Calculated properties

Crystal; Symmetry; System; Method; Remark; Ionization energy [eV]
AlH3; R-3c; (11-20) surface, 9.0 Å film; PBEsol+D3(BJ); -; 6.50
orthorhombic O5Ta2; Pmmn; (010) facet, t_film = 19.7 Å; PBEsol; -; 5.66
PtS2Se4Sn2Te2Zr; -; free-standing 2D crystal; PBEsol; doubtful; 5.15
CaFI; P63/mmc; (11-20) surface, 5.5 Å film; PBE; -; 5.90
CdZn4S5; R3m; (11-20) surface, 7.7 Å film; r2SCAN; -; 6.31
monoclinic NbO4Y; P2/c; (001) facet, t_film = 13.1 Å; PBE; -; 6.96
rhombohedral PbSSnTe; R3m; (11-20) facet, t_film = 8.6 Å; HSE06; -; 4.74
rhombohedral BiGeSbTe4; R3m; free-standing 2D crystal, 2 layers thick; r²SCAN+rVV10; doubtful; 4.34